First-principles data

Si6B7P7H36 (space group R3)
functional: r2SCAN meta-GGA
clamped-ion permittivity ε∞ computed with the r2SCAN functional: 1.50

monoclinic GeS3 (space group No. 5)
functional: r²SCAN+rVV10
formation energy: -0.29 eV per atom

BeNiCr2O5 (space group Pbam)
functional: r2SCAN meta-GGA
ρ: 4.95 g/cm^3
energy above the convex hull of competing phases: 37 meV atom⁻¹
cohesive energy per atom: 5.54 eV per atom

monoclinic LaMnRhO4 (space group No. 14)
functional: r²SCAN+U
max. atomic moment: 4.09 μB
magnetisation μ0M: 0.00 T
energy of the lowest non-ferromagnetic order relative to the ferromagnetic state: -7 meV per magnetic atom

rhombohedral Ni4Cu (space group No. 166)
functional: DFT (PBEsol)
theoretical energy band gap: 0.00 eV

triclinic Mg2TiNbO5N (space group No. 1)
functional: HSE06 hybrid DFT
theoretical minimum direct band gap: 4.33 eV
theoretical band gap with SOC: 4.25 eV

Y2NiBC2 (space group P4/nmm), (001) surface, no spin
functional: r2SCAN meta-GGA
work function Φ: 3.78 eV

orthorhombic MnGeN2
functional: HSE06 hybrid DFT
theoretical minimum direct band gap: 3.18 eV

CsLiFe2Se4 (space group Pma2)
functional: r2SCAN meta-GGA
ρ: 3.88 g/cm^3
cohesive energy per atom: 3.53 eV per atom

BaV3NS4 (space group C2/m)
functional: r2SCAN meta-GGA
magnetic moment per atom: 0.00 Bohr magnetons per atom

monoclinic LiSc2O3 (space group No. 12)
functional: HSE06 hybrid DFT
theoretical energy band gap: 0.00 eV

orthorhombic LiScGeS4 (space group No. 63)
functional: G0W0 with the Wannier-Mott model (from r²SCAN)
remark: estimated for the indirect exciton, with the direct one at 1.48 eV, and with the binding by the Wannier-Mott model
theoretical optical gap E_opt from G_0W_0 plus the Bethe-Salpeter equation: 1.19 eV

monoclinic LiMnFeO3 (space group No. 8)
functional: r²SCAN+U
μ₀M (noncollinearity allowed): 0.00 T
net magnetic moment per magnetic atom with unconstrained spin directions: 0.00 μB

tetragonal Mn4PtAl2B4O12 (space group No. 121)
functional: r²SCAN+U
formation energy: -2.40 eV per atom

rhombohedral ZrTaMn3Ni (space group No. 160)
functional: r2SCAN meta-GGA
max. atomic moment: 3.13 μB
magnetisation μ0M: 0.99 T
modulus of the electron spin polarization P(EF): 7 %
energy of the lowest non-ferromagnetic order relative to the ferromagnetic state: 20 meV per magnetic atom

trigonal BiIn3Te6 (space group No. 156)
functional: r²SCAN+rVV10
ρ: 6.36 g/cm^3
energy above the convex hull of competing phases: 22 meV atom⁻¹
cohesive energy per atom: 2.91 eV per atom

monoclinic Cs4MnFe3O8 (space group No. 5)
functional: HSE06 hybrid DFT
theoretical energy band gap: 2.86 eV

tetragonal TaW7Si16 (space group No. 139)
functional: r2SCAN meta-GGA
magnetic moment per atom: 0.00 Bohr magnetons per atom

trigonal ScCr6IrTe12 (space group No. 162)
functional: r2SCAN meta-GGA
V/N: 25.6 Å3/atom

Nb15Fe16Sb16 (space group P-42m)
functional: r2SCAN meta-GGA
G-modulus: 79 GPa
elastic modulus: 203 GPa

tetragonal Mn4FeSiB2 (space group No. 140)
functional: r2SCAN meta-GGA
ρ: 6.66 g/cm^3
energy above the convex hull of competing phases: 1 meV atom⁻¹
cohesive energy per atom: 4.70 eV per atom
D(EF): 0.41 per eV per atom

orthorhombic NiIr5 (space group No. 59)
functional: r2SCAN meta-GGA
V/N: 13.7 Å3/atom

Nb3InBi (space group P4/nmm)
functional: PET-MAD, harmonic, on a structure that the potential relaxed and DFT didn't
lowest zone-center optical phonon frequency (MLIP, imaginary shown as negative): 29 cm-1
ML-potential frequency of the top Gamma-point phonon excluding the LO shift: 224 cm-1
lowest vibrational wavenumber among modes that double the unit cell (machine-learned force field, negative when imaginary): 9 cm-1
most negative phonon frequency (MLIP, 0 if no imaginary modes): 0 cm-1
MLIP maximum phonon frequency: 224 cm-1
average vibrational frequency calculated with a machine-learned force field: 131 cm-1

monoclinic ZnGa2SiN4 (space group No. 7)
functional: r2SCAN meta-GGA
theoretical minimum direct band gap: 2.96 eV

orthorhombic Ti5TaB9 (space group No. 63)
functional: r2SCAN meta-GGA
V/N: 9.4 Å3/atom

orthorhombic Ag3Al (space group No. 51), non-spin-polarized
functional: r2SCAN meta-GGA
V/N: 16.7 Å3/atom

monoclinic Ag26W7O34 (space group No. 5)
functional: HSE06 hybrid DFT
magnetic moment per atom: 0.00 Bohr magnetons per atom

ZnHfRuO6 (space group P21/c)
functional: r2SCAN meta-GGA
ρ: 7.55 g/cm^3
energy above the convex hull of competing phases: 123 meV atom⁻¹
cohesive energy per atom: 5.39 eV per atom
D(EF): 0.15 per eV per atom

cubic Hg2SiSF6 (space group No. 227), (331) surface plane
functional: r2SCAN meta-GGA
remark: perhaps lowered by a distortion
surface energy γ: 0.09 J/m2

orthorhombic CrMnAsF (space group No. 59)
functional: r²SCAN+rVV10
max. atomic moment: 4.14 μB
magnetisation μ0M: 0.00 T
modulus of the electron spin polarization P(EF): 0.00 %
energy of the lowest non-ferromagnetic order relative to the ferromagnetic state: -105 meV per magnetic atom

cubic Sb2O3, non-spin-polarized
functional: r²SCAN+rVV10
formation energy: -1.45 eV per atom
measured: Sb2O3 (cubic, Fd-3m): formation enthalpy = -708.8 kJ/mol (298 K)

monoclinic Ag2BiSnO6 (space group No. 5), (001) surface plane
functional: r2SCAN meta-GGA
ionisation energy: 6.95 eV